crystal	space group	case	theory	remark	result	experiment
CaMnSi2O6	R-3	-	PET-OMat-S (machine-learned potential)	-	shear modulus (Hill average) 33.14 GPa; Young's modulus (Hill average) 87.37 GPa; elastic constant C11 166.3 GPa; elastic constant C12 71.63 GPa; elastic constant C13 49.89 GPa; elastic constant C33 89.69 GPa	-
Hf3Ru2Fe	P4/mmm	-	PBEsol	without LO-TO splitting	highest zone-center phonon 239 cm-1	-
Au2Ga2Te3Se	C2	-	r2SCAN	-	density 7.208 g/cm³; mean distance to the nearest neighbour 2.584 Å; lattice constant a 13.45 Å; lattice constant b 6.193 Å; lattice constant c 6.165 Å; β of the conventional cell 116.8 °	-
ZnHgSeTe	P3m1	(001)-plane biaxial strain: +1.5%	B1WC	-	calculated smallest direct gap 0.281 eV	-
hcp hafnium metal	P63/mmc	(10-10)-plane biaxial strain: +0.5%	r2SCAN	-	lattice constant c 5.065 Å; density 13.19 g/cm³; mean distance to the nearest neighbour 3.134 Å; shortest distance from Hf to its first shell of neighbours 3.134 Å; longest distance from Hf to its first shell of neighbours 3.215 Å; strain normal to the (10-10) plane -0.360 %	unstrained Hf (hcp (A3), P63/mmc): a = 3.188, c = 5.044 Å (293 K); unstrained Hf (α, hexagonal, P63/mmc): density 13.31 g/cm³ (293 K)
YPtAg	Cmcm	-	PET-OMat-S (machine-learned potential)	-	volume 20.7 Å³/atom	-
Cu3In	I4/mmm	-	LDA	-	density of states within about 0.2 eV of the Fermi level 0.274 states/eV per atom; mean Fermi velocity 12.43 10⁵ m/s	-
ZnCd4S2Se3	R3m	(0001)-plane biaxial strain: +2%	HSE06	-	lowest optical phonon at the zone centre (negative if imaginary) 28.04 cm⁻¹	-
ZrNbO4F	P2221	-	HSE06	-	formation energy -3.21 eV/atom	-
LiHfRhSi	F-43m	-	PET-MAD-S 1.6 (machine-learned potential)	-	shear modulus (Hill average) 59.14 GPa; Young's modulus (Hill average) 156.7 GPa; elastic constant C11 192.2 GPa; elastic constant C12 127.2 GPa; elastic constant C44 88.22 GPa; Poisson's ratio (Hill average) 0.325	-
LiNbO3-type magnesium metatitanate	-	-	TPSS	-	formation energy -3.01 eV/atom	MgTiO3 (geikielite, R-3): formation enthalpy -375.8 kcal/mol, or -3.259 eV/atom
BaRuRhP2	I-4m2	-	PBEsol	-	density of states within about 0.2 eV of the Fermi level 0.389 states/eV per atom; shear modulus (Hill average) 56.60 GPa; Young's modulus (Hill average) 143.0 GPa; elastic constant C11 226.0 GPa; elastic constant C12 91.03 GPa; elastic constant C13 53.13 GPa	-
HfRuCoP2	I-4m2	-	PBEsol	-	formation energy -0.87 eV/atom	-
CaPd2As4	I4/mmm	-	PBEsol+DMFT	-	largest lasting moment of a d shell in the paramagnet 0.023 μB; largest instantaneous moment of a d shell 0.704 μB; mass enhancement of the quasiparticles 1.019	-
MgCdS2	R3m	uniaxially strained by +1% along [0001], zero transverse strain	TASK	-	calculated smallest direct gap 3.524 eV	-
Li2PdGa	F-43m	-	PBEsol	-	elastic constant C44 57.56 GPa; Poisson's ratio (Hill average) 0.319	-